Calculated properties

DFT (r2SCAN) predicts that AgMg₄V₃O₁₂ (space group #122) has a theoretical density of 3.98 g/cm^3, an energy above the lowest-energy combination of other phases of 7 meV per atom and an energy of cohesion of 5.51 eV atom⁻¹.
HSEsol gives Y₃CNS (space group #156) a calculated band-gap energy of 0.50 eV.
hybrid DFT (HSE06) predicts that ZnBe₂Te₃ (space group #36) has an n-type Fermi surface complexity factor N_v*K* from HSE06 of 10.6, a HSE06 electron effective mass along the lightest direction of 0.30 m₀, an effective mass m* of electrons along the axis of largest mass from the HSE06 hybrid functional of 1.17 m₀, a minimum vertical separation between the two lowest conduction bands near the CBM (HSE06) of 0.22 eV, an assured HSE06 conduction-band complexity factor of 2.3 and an assured HSE06 electron DOS effective mass of 0.67 m₀.
r2SCAN+rVV10 gives KTlIn2TeSe3 (space group C2/c) a net magnetic moment μ of 0.00 μ_B/atom.